Computed values

formula, system, theory, remark, transition-state energy relative to the gas-phase reactant [eV]
elementary step MoCl4* → MoCl3* + Cl* on H-covered Mo(110) with 5.3 preadsorbed H atoms per nm², cell cross-section 1.12 nm^2, optB88-vdW//rev-vdW-DF2, "the same calculation in rev-vdW-DF2 missed its lab check on clean surfaces' barriers; the barrier may be too low, as DFT didn't follow the whole path; any barrier to entering the layer is left out", -5.32
the reaction Ru(cymene)(tmm)* → Ru(cymene)* + tmm* on Ru(0001) precovered with 5.0 O per nm², "1.59 nm² cell, cymene: p-cymene, tmm: trimethylenemethane", rev-vdW-DF2, "this method missed its lab check on clean surfaces' barriers; the path may rise further; any barrier to entering the layer is left out; only an estimate, as no saddle converged", -0.21